1. Cu self-diffusion along the Σ7 (321)[-111] symmetric tilt grain boundary in fcc Cu: r²SCAN (remark: this method missed its lab check) migration barrier of the Cu vacancy (along [-111]) 0.56 eV, migration barrier of the Cu vacancy (along [1-45]) 0.56 eV, migration barrier of the Cu self-interstitial (along [-111]) 0.77 eV, migration barrier of the Cu self-interstitial (along [1-45]) 0.85 eV